Simulation summary

Ga2Ru3B2 (No. 65), +1.2% [001] uniaxial strain by hybrid DFT (HSE06) → average volume per atom 11.3 Å³ per atom
ordered Mo0.5W0.5RhCo2 (No. 38) by MACE-MPA-0 (machine-learned potential) → E_f -0.09 eV/atom
NiCaO2 (No. 59), under an applied pressure of 2 GPa by DFT-PBEsol → average volume per atom 10.8 Å³ per atom
Na3Ba3Sb2Bi (No. 189) by SCAN+rVV10 → calculated smallest valence-to-conduction band gap at the same k-point 1.026 eV
WSbS5 (No. 15) by MS-PBEl (remark: doubtful: it includes the strain energy of another functional's geometry) → E_f 0.01 eV/atom
BeNa2GeSb2 (No. 156) by r²SCAN0 → calculated E_gap 1.96 eV
cubic rubidium trichloromanganate by PBEsol+DMFT → largest persistent d-electron local moment in the paramagnet 4.850 μB, largest instantaneous d-shell moment m_inst 4.865 μB
GeSnS2Te2 (P-3m1) by r²SCAN+rVV10 → a-axis lattice constant 3.747 Å, c lattice constant 12.46 Å, theoretical density 5.599 g/cm3, average nearest-neighbour interatomic distance 2.712 Å
Sc2AsBi (No. 123) by MS2 → average volume per atom 23.6 Å³ per atom
ordered Mg0.25Zn0.75Te0.25Se0.75 (No. 8) by PET-OMAD-S (machine-learned potential) (remark: without LO-TO splitting) → highest-frequency Γ mode without LO–TO splitting 306 cm^-1
ordered HfNBr0.5I0.5 (No. 25) by rev-vdW-DF2 → G_Hill 29.41 GPa, Young's modulus E in the Hill approximation 71.51 GPa, Poisson's ratio (Hill) 0.216
GaHf2N (No. 194) by PET-OMat-S (machine-learned potential) (remark: without LO-TO splitting) → highest-frequency Γ mode without LO–TO splitting 532 cm^-1